Simulation summary

Calculations on zincblende zinc(II) oxide (under biaxial strain of -0.8% in the (110) plane) with PBEsol on HSE06 bands + SOC yield a mean mobility of electrons over crystal directions at 300 K of 400.5 cm²/Vs, an average electron mobility μe parallel to the strain plane at 300 K of 396.3 cm²/Vs and a cross-plane electron mobility (normal to the strained plane, 300 K) of 408.9 cm²/Vs. In the lab, unstrained ZnO (wurtzite, P63mc) shows an electron mobility of 200 cm²/(V s) (bulk).
With PBEsol on HSE06 bands + SOC, we obtain for BSi2As in I-42d a mean mobility of electrons over crystal directions at 300 K of 750.1 cm²/Vs, a μn (⊥ c, T = 300 K) of 1090 cm²/Vs, an electron mobility along the c axis at 300 K of 71.21 cm²/Vs, a p-type carrier mobility at 300 K (orientational average) of 864.4 cm²/Vs, a μh,ab (300 K) of 841.0 cm²/Vs and a hole mobility along the c axis at 300 K of 911.0 cm²/Vs.